Simulation summary

When TaVO4 (C2/m) is calculated with r2SCAN+U, the occupation n_5d per Ta atom is 2.3, the occupied Ta 5d band center relative to the valence band maximum is -5.38 eV, the occupation n_3d per V atom is 3.1, the occupied V 3d band center relative to the valence band maximum is -2.31 eV, the occupation n_2p per O atom is 4.9 and the occupied O 2p band center relative to the valence band maximum is -4.25 eV.
When CsVO2(NO3)2 (P212121) is calculated with r2SCAN, the occupation n_2p per O atom is 4.5 and the occupied O 2p band center relative to the valence band maximum is -2.77 eV.
We ran r2SCAN on Nb2Ru5SiB2 (P4/mbm) and found that its occupation n_4d per Nb atom is 3.9, its occupied Nb 4d band center relative to the Fermi level is -2.94 eV, its occupation n_4d per Ru atom is 7.3, its occupied Ru 4d band center relative to the Fermi level is -3.12 eV, its occupation n_3p per Si atom is 2.7 and its occupied Si 3p band center relative to the Fermi level is -4.40 eV.
When LaPO$_{4}$ (I4$_{1}$/a) is calculated with r2SCAN, the occupation n_5d per La atom is 1.0, the occupied La 5d band center relative to the valence band maximum is -3.43 eV, the occupation n_4f per La atom is 0.2, the occupied La 4f band center relative to the valence band maximum is -2.21 eV, the occupation n_3p per P atom is 1.0 and the occupied P 3p band center relative to the valence band maximum is -4.95 eV.